First-principles data

hexagonal bismuth phosphate in P3121, No. 152
functional: r2SCAN shifted to the HSE06 gap
ordinary refractive index at 589 nm: 1.84
real part of the refractive index for E ∥ c at 589 nm: 1.90

tunisite (NaCa2Al4(CO3)4(OH)8Cl)
functional: r2SCAN+rVV10 shifted to the HSE06 gap
ordinary refractive index at 589 nm: 1.58
real part of the refractive index for E ∥ c at 589 nm: 1.62
experiment: refractive index = 1.573 (tunisite, at 589 nm, in the basal plane), refractive index = 1.599 (tunisite, at 589 nm, along c)

C13H10O5 in P-1
functional: r2SCAN+rVV10 shifted to the HSE06 gap
refractive index at 589 nm in a direction 38° from the b axis: 1.59
index of refraction at 589 nm for light polarized 34° from the c-axis: 1.81
refractive index at 589 nm in a direction 44° from the a axis: 1.96

PbFeBrCl4 in P-1
functional: r2SCAN+U+rVV10 shifted to the HSE06 gap
refractive index at 589 nm in a direction 42° from the b axis: 2.03
index of refraction at 589 nm for light polarized 19° from the c-axis: 2.13
refractive index at 589 nm in a direction 38° from the a axis: 2.19